the reaction Ir(C2H4)2* → Ir(C2H4)* + C2H4* on Ir(111)
functional: harmonic transition-state theory on RPBE//rev-vdW-DF2
base-10 logarithm of the forward reaction rate constant in s⁻¹ at 200 °C: 9.4
base-10 logarithm of the forward reaction rate constant in s⁻¹ at 300 °C: 9.9
base-10 logarithm of the forward reaction rate constant in s⁻¹ at 400 °C: 10.2
base-10 logarithm of the per-site reverse rate constant in s⁻¹ at 300 °C and unit coverages: 7.2